Calculated properties

ReHfN₃ [Cmcm]
functional: DFT (r2SCAN)
net magnetic moment: 0.00 μB/atom